DFT results

compound; case; functional; remark; result
gaseous C2F3I; name: trifluoroiodoethylene; B2GP-PLYP-D3(BJ)//ωB97X-D3(BJ); not checked against measurements; "adiabatic electron affinity E_ea 0.96 eV; vertical photodetachment energy of the anion 2.58 eV"
gaseous SiF3(NHtBu); name: (tert-butylamino)trifluorosilane; B2GP-PLYP-D3(BJ)//ωB97X-D3(BJ); "not checked against measurements; the ion is at best metastable; a dipole-bound anion wouldn't show in this basis"; adiabatic electron affinity E_ea -0.90 eV
gaseous GeMe(OMe)3; name: trimethoxy(methyl)germane; PBE0-D3(BJ)//ωB97X-D3(BJ); "not checked against measurements; the ion is at best metastable"; "adiabatic electron affinity E_ea -0.34 eV; vertical photodetachment energy of the anion 1.71 eV"
gaseous N2F2; name: difluorodiazene; CCSD(T)//ωB97X-D3(BJ); not checked against measurements; "adiabatic EA (anion relaxes to weakly associated fragments) 2.88 eV; vertical detachment energy (VDE) of the anion as a loosely bound fragment complex 3.94 eV"
gaseous Se(NH2)2; name: diamidoselenium; PBE0-D3(BJ)//ωB97X-D3(BJ); "not checked against measurements; the ion is at best metastable; a dipole-bound anion wouldn't show in this basis"; adiabatic electron affinity E_ea -0.18 eV
gaseous BS; name: boron monosulfide; r²SCAN-D4//ωB97X-D3(BJ); this method's mean absolute error is over its lab check's limit; adiabatic electron affinity E_ea 2.05 eV
gaseous nacnac; name: the neutral radical of the N,N'-dimethyl-2,4-pentanediiminato ligand; PBE0-D3(BJ)//ωB97X-D3(BJ); this method's mean absolute error is over its lab check's limit; adiabatic electron affinity E_ea 1.65 eV
gaseous Rh(MeCp)(C4H6); name: (butadiene)(methylcyclopentadienyl)rhodium; B2GP-PLYP-D3(BJ)//ωB97X-D3(BJ); "not checked against measurements; the ion is at best metastable"; "adiabatic EA (anion rearranges during geometry optimization) -0.55 eV; VDE (rearranged anion) 1.44 eV"